DFT results

compound, symmetry, theory, ΔHf [eV atom⁻¹]
CdIn2GeAs4, I-42m, r2SCAN, -0.3
AgGaSn2Bi4, I-42m, r²SCAN+rVV10, 0.1
TaCN3, Cmc21, r²SCAN+rVV10, -0.5
Ni2TeS2, Pmma, r²SCAN+rVV10, -0.4
K2Nd2Sb2O, I4/mmm, PBEsol, -1.4
Co2IrSn, P3m1, r2SCAN, -0.1
Nb8Mn12Be3Zn, P2/m, r2SCAN, -0.1
NaSr3RuO6, R-3c, r2SCAN, -2.4
Y2MnNi2Si5, Ibam, r2SCAN, -0.7
BaNi(SeO3)2, R-3, r²SCAN+U, -1.6
GdCu3O3, R-3c, r2SCAN, -1.5
MgAg4Bi2, P-1, r²SCAN+rVV10, 0.0